Computed values

compound  system  functional  remark  Cu 2p3/2 BE (vs. EF, one-point calibration to experiment) [eV]  EB(Cu 2p3/2) − EB(substrate Cu 2p3/2) [eV]  initial-state contribution to the Cu 2p3/2 core-level shift relative to the substrate peak [eV]  Cu 2p3/2 core-level shift from the substrate line (final-state part only) [eV]
bare Cu(111) surface  surface Cu atom (bonded to 9 Cu, and to N of the adsorbate; 0.2 Å above the adsorbate-free surface's top heavy atom; one of 4 alike) beside the adsorbed product of the step Ti(NMe2)3* → Ti(NMe2)2* + NMe2* (earlier: Ti(NMe2)4 dissociates at its bond to NMe2), adsorption density 1.14 nm⁻²  r2SCAN ΔSCF on r2SCAN+rVV10 geometries  its lab check passed, but had no case like this; the product may have lower forms  932.45  -0.36  -0.24  -0.12